First-principles data

Compound	Symmetry	Method	Result
BaYAuTe3	No. 63	r²SCAN	enthalpy of formation -1.46 eV per atom
rutile tantalum dioxide	-	r2SCAN+rVV10, for the best-conducting or the mean polarisation	first plasmon energy Ep (best-conducting or mean polarisation) 3.45 eV